Computed values

Compound; Space group; Theory; Remark; Energy of mixing from CaCu4Al8 and CaAu4Al8 in the I4/mmm structure [meV/atom]
monoclinic Al8Au2CaCu2; No. 12; DFT (r2SCAN); doubtful: the cell and its end members may not have kept one structure; -20.45